{"formula": "ZrO2", "sg": "Pca21", "case": "interstitial Si", "xc": "DD-RSH-CAM", "remark": "the guest may have taken a host atom's site", "distance from the Si atom to its nearest neighbour, Zr (charge -4) [Å]": 2.43}